Compound & Symmetry & Theory & Remark & Result & experiment \\
\hline
Ca$_{3}$CoO$_{4}$ & Pmmm & DFT (r2SCAN) & - & maximum magnetic moment on an individual atom 0.83 μB; net magnetization 0.00 T; magnetic energy difference ΔE = E$_{other}$ − E$_{FM}$ (lowest-energy other order) -102 meV per magnetic atom & - \\
MgScCl$_{4}$ & P3m1 & r²SCAN+rVV10 & the magnetic order is undecided & maximum magnetic moment on an individual atom 0.52 μB; net magnetization 0.09 T; magnetic energy difference ΔE = E$_{other}$ − E$_{FM}$ (lowest-energy other order) 0.0 meV per magnetic atom & - \\
Mn3Si & Pm-3n & OFR2 & - & maximum magnetic moment on an individual atom 1.39 μB; net magnetization 0.00 T; absolute value of the spin polarization at E$_{F}$ 0.00 %; magnetic energy difference ΔE = E$_{other}$ − E$_{FM}$ (lowest-energy other order) -47 meV per magnetic atom & Mn3Si (DO3, Fm-3m): ordered moment = 0.19 μB (for Mn, A,C site) \\
Fe$_{6}$PdCuAl$_{8}$ & R3m & DFT (r2SCAN) & the magnetic order is undecided & maximum magnetic moment on an individual atom 2.61 μB; net magnetization 0.00 T; absolute value of the spin polarization at E$_{F}$ 0.00 %; magnetic energy difference ΔE = E$_{other}$ − E$_{FM}$ (lowest-energy other order) -26 meV per magnetic atom & - \\
BaFe$_{6}$O$_{10}$ & Fm$\bar{3}$ & r²SCAN+U & - & maximum magnetic moment on an individual atom 3.62 μB; net magnetization 0.00 T; magnetic energy difference ΔE = E$_{other}$ − E$_{FM}$ (lowest-energy other order) -295.4 meV per magnetic atom & - \\
BaMn$_{2}$PN & I4mm & DFT (r2SCAN) & - & maximum magnetic moment on an individual atom 3.33 μB; net magnetization 0.00 T; magnetic energy difference ΔE = E$_{other}$ − E$_{FM}$ (lowest-energy other order) -463.9 meV per magnetic atom & - \\
CoSc$_{2}$S$_{4}$ & Fd$\bar{3}$m & DFT (r2SCAN) & - & maximum magnetic moment on an individual atom 2.41 μB; net magnetization 0.00 T; magnetic energy difference ΔE = E$_{other}$ − E$_{FM}$ (lowest-energy other order) -19 meV per magnetic atom & - \\
FeTi(BO$_{3}$)$_{2}$ & R$\bar{3}$ & r²SCAN+U & - & maximum magnetic moment on an individual atom 3.51 μB; net magnetization 0.00 T; magnetic energy difference ΔE = E$_{other}$ − E$_{FM}$ (lowest-energy other order) -1 meV per magnetic atom & - \\
Cs2NiFeO4 & P-1 & r²SCAN+U & - & maximum magnetic moment on an individual atom 3.61 μB; net magnetization 0.00 T & - \\
MoPO4 & P-1, #2 & r²SCAN+U & - & maximum magnetic moment on an individual atom 1.68 μB; net magnetization 0.00 T; magnetic energy difference ΔE = E$_{other}$ − E$_{FM}$ (lowest-energy other order) -86.7 meV per magnetic atom & - \\
CuCoInO$_{4}$ & P4$_{1}$22 & r²SCAN+U & - & maximum magnetic moment on an individual atom 0.64 μB; net magnetization 0.00 T; magnetic energy difference ΔE = E$_{other}$ − E$_{FM}$ (lowest-energy other order) -5 meV per magnetic atom & - \\
VWCr$_{2}$ & P4/nmm & DFT (r2SCAN) & - & maximum magnetic moment on an individual atom 2.66 μB; net magnetization 0.00 T; absolute value of the spin polarization at E$_{F}$ 0.00 % & - \\
SrIr2O5 & Pbcm & DFT (r2SCAN) & the magnetic order is undecided & maximum magnetic moment on an individual atom 0.29 μB; net magnetization 0.15 T; absolute value of the spin polarization at E$_{F}$ 21 %; magnetic energy difference ΔE = E$_{other}$ − E$_{FM}$ (lowest-energy other order) 0.0 meV per magnetic atom & - \\
Ni$_{3}$NbO$_{6}$ & C2 & r²SCAN+U & - & maximum magnetic moment on an individual atom 1.68 μB; net magnetization 0.00 T; magnetic energy difference ΔE = E$_{other}$ − E$_{FM}$ (lowest-energy other order) -44 meV per magnetic atom & - \\
CoRhZrTe6 & Pm, #6 & r²SCAN+rVV10 & - & maximum magnetic moment on an individual atom 1.40 μB; absolute value of the spin polarization at E$_{F}$ 27 % & - \\
Ba2Fe6O11 & P-6 & r²SCAN+U & - & maximum magnetic moment on an individual atom 3.65 μB; net magnetization 0.00 T; magnetic energy difference ΔE = E$_{other}$ − E$_{FM}$ (lowest-energy other order) -276 meV per magnetic atom & - \\